Computed values

| formula | system | theory | remark | result |
|---|---|---|---|---|
| polar orthorhombic (Pca21) HfO2 with Ca on 6.25% of the cation sites and compensating vacancies on 3.12% of the O sites | (111) film at +2% biaxial strain, one quasi-random Hf30Ca2O62 cell, lowest unconstrained path found for polarization reversal in 32 formula units | r2SCAN | not checked against measurements; the path passes a structure below both polar states | ferroelectric switching barrier 24.3 meV per formula unit |
| polar orthorhombic (Pca21) ZrO2 with Zn on 6.25% of the cation sites and W on 6.25% of the cation sites | zero stress, one Zr28Zn2W2O64 SQS supercell, coherent switching, oxygen moving across the cation planes, Pbcm pathway | LDA | not checked against measurements | ferroelectric switching barrier 115.4 meV per formula unit; reaction energy of polarization switching, E_final − E_initial, without dopant rearrangement 2.2 meV per formula unit; spontaneous polarization Ps (half the switched charge along c) 68.2 μC cm⁻² |
| Pca21-phase ZrO2 doped with 6.25% La and 6.25% Sc (cation-site basis) and containing 3.12% compensating O vacancies (O-site basis) | zero stress, one Zr28La2Sc2O62 SQS supercell, coherent switching, oxygen moving across the cation planes, Pbcm pathway | PBEsol | not checked against measurements; a more distorted form of the stress-free polar phase is lower | ferroelectric switching barrier 126.5 meV per formula unit; reaction energy of polarization switching, E_final − E_initial, without dopant rearrangement -7.4 meV per formula unit; spontaneous polarization Ps (half the switched charge along c) 68.4 μC cm⁻² |
| polar orthorhombic (Pca21) ZrO2 with Sn on 6.25% of the cation sites | (111) film at 0% biaxial strain, one quasi-random Zr30Sn2O64 cell, uniform polarization reversal with oxygen crossing the cation planes, through Pbcm | r2SCAN+rVV10 | not checked against measurements | ferroelectric switching barrier 133.5 meV per formula unit; reaction energy of polarization switching, E_final − E_initial, without dopant rearrangement 0.2 meV per formula unit; spontaneous polarization Ps (half the switched charge along c) 68.6 μC cm⁻²; out-of-plane spontaneous polarization 40.0 μC cm⁻² |
| polar orthorhombic (Pca21) Hf0.5Zr0.5O2 with Y on 6.25% of the cation sites and Ta on 6.25% of the cation sites | (001) film, -2% biaxial strain, one Hf14Zr14Y2Ta2O64 SQS, lowest-barrier unconstrained switching path found, 32 f.u. | r2SCAN+rVV10 | not checked against measurements; the path passes a structure below both polar states | ferroelectric switching barrier 32.9 meV per formula unit |
| polar orthorhombic (Pca21) ZrO2 with Ca on 6.25% of the cation sites and Ta on 12.5% of the cation sites | stress-free cell, one SQS of composition Zr26Ta4Ca2O64, uniform +P to -P reversal, polar ↔ spacer layers | r2SCAN+rVV10 | not checked against measurements; the saddle didn't fully converge; the band's highest image may be no saddle; another path to the same state is lower | ferroelectric switching barrier 75.8 meV per formula unit |
| polar orthorhombic (Pca21) ZrO2 with Y on 6.25% of the cation sites and V on 6.25% of the cation sites | zero external stress, single Zr28Y2V2O64 SQS cell, concerted ferroelectric switching via tetragonal geometry | r2SCAN | not checked against measurements; probably an upper bound | ferroelectric switching barrier 4.5 meV per formula unit |
| ferroelectric orthorhombic HfO2 (space group Pca21) with 6.25% of the anion sites occupied by S | unclamped Hf32O60S4 supercell, homogeneous polarization inversion via centrosymmetric Pbcm, O shifting across the cation planes | r2SCAN+rVV10 | not checked against measurements | ferroelectric switching barrier 91.4 meV per formula unit; reaction energy of polarization switching, E_final − E_initial, without dopant rearrangement -0.1 meV per formula unit; spontaneous polarization Ps (half the switched charge along c) 54.9 μC cm⁻² |
| polar orthorhombic (Pca21) HfO2 with Ti on 12.5% of the cation sites | (111) film at 0% biaxial strain, one quasi-random Hf28Ti4O64 cell, uniform polarization reversal with oxygen crossing the cation planes, through Pbcm | PBEsol | not checked against measurements | ferroelectric switching barrier 136.7 meV per formula unit; reaction energy of polarization switching, E_final − E_initial, without dopant rearrangement -0.1 meV per formula unit; spontaneous polarization Ps (half the switched charge along c) 69.1 μC cm⁻² |
| Be and Si co-doped wurtzite GaN (4.17% and 4.17% of cation sites, respectively) | 0 GPa, one Ga44Be2Si2N48 quasirandom supercell, lowest of the unconstrained ferroelectric switching paths found, 48 formula units | LDA | not checked against measurements | ferroelectric switching barrier 118.7 meV per formula unit |
| o-ZrO2 (Pca2₁, polar) | (101) film, ε_biax = -3%, homogeneous ferroelectric switching with a tetragonal intermediate structure | LDA | not checked against measurements | ferroelectric switching barrier 34.3 meV per formula unit; spontaneous polarization Ps (half the switched charge along c) 63.3 μC cm⁻² |
| polar orthorhombic (Pca21) ZrO2 with La on 6.25% of the cation sites and compensating vacancies on 1.56% of the O sites | (001) film at +3% biaxial strain, one quasi-random Zr30La2O63 cell, uniform polarization reversal with oxygen crossing the cation planes, through Pbcm | LDA | not checked against measurements | ferroelectric switching barrier 125.6 meV per formula unit; reaction energy of polarization switching, E_final − E_initial, without dopant rearrangement 5.9 meV per formula unit; spontaneous polarization Ps (half the switched charge along c) 68.8 μC cm⁻² |
| substoichiometric polar Pca2_1 ZrO2 with uncompensated oxygen vacancies occupying 3.12% of the O sublattice | (111) film, -2% biaxial, Zr32O62 cell, uniform reversal (polar and spacer layers interchange) | PBEsol | not checked against measurements | ferroelectric switching barrier 36.5 meV per formula unit; reaction energy of polarization switching, E_final − E_initial, without dopant rearrangement 12.4 meV per formula unit; spontaneous polarization Ps (half the switched charge along c) 60.4 μC cm⁻² |
| Ga and Gd co-doped wurtzite AlN (8.33% and 8.33% of cation sites, respectively) | σ = 0, Al40Ga4Gd4N48 SQS (one configuration), homogeneous P reversal, wurtzite → h-BN-like → inverted wurtzite | PBEsol | not checked against measurements | ferroelectric switching barrier 223.7 meV per formula unit; reaction energy of polarization switching, E_final − E_initial, without dopant rearrangement 3.2 meV per formula unit |
| Pca2₁ Hf0.5Zr0.5O2 with 12.5% Ga on cation sites, compensated by vacancies on 3.12% of O sites | 0% biaxially strained (111) film, disorder represented by a single Hf14Zr14Ga4O62 SQS, concerted polarization flip via Pbcm as the oxygens pass between cations from one side of their plane to the other | r2SCAN+rVV10 | not checked against measurements; includes an atom's hop to another site | ferroelectric switching barrier 137.2 meV per formula unit; reaction energy of polarization switching, E_final − E_initial, without dopant rearrangement 18.5 meV per formula unit; spontaneous polarization Ps (half the switched charge along c) 76.1 μC cm⁻²; out-of-plane spontaneous polarization 44.2 μC cm⁻² |
| Be and Hf co-doped wurtzite AlN (8.33% and 8.33% of cation sites, respectively) | σ = 0, Al40Be4Hf4N48 SQS (one configuration), homogeneous P reversal, wurtzite → h-BN-like → inverted wurtzite | r2SCAN | not checked against measurements | ferroelectric switching barrier 184.1 meV per formula unit; reaction energy of polarization switching, E_final − E_initial, without dopant rearrangement -5.3 meV per formula unit; spontaneous polarization Ps (half the switched charge along c) 126.7 μC cm⁻² |